Simulation summary

compound; space group; system; theory; remark; result
hexagonal titanium (Ti); P6₃/mmc; freestanding 1.27-nm-thick (101̄0)-oriented thin film, 10 atomic layers, both faces Ti-terminated and cut 0.85 Å above the next layer; PBEsol on rescaled r²SCAN geometries; not checked against measurements; "excess energy over the bulk crystal (0 K) 0.369 eV/atom; excess energy per nominal surface area (0 K) 2.22 J/m²"
α-quartz silicon(IV) oxide; P3₂21; tin atom occupying a silicon lattice site paired with a lithium interstitial defect, charge 0, spin 1/2, about C1 symmetry, nucleus: Si with 4 O at 1.59 to 1.62 Å, 3.22 Å from the atom with the most spin; DD-PBE0 on HSE06 geometries; the isotropic part lacks core polarization; "isotropic ²⁹Si hyperfine coupling a -3.83 MHz; axial ²⁹Si hyperfine coupling b (A∥ = a + 2b) -1.28 MHz"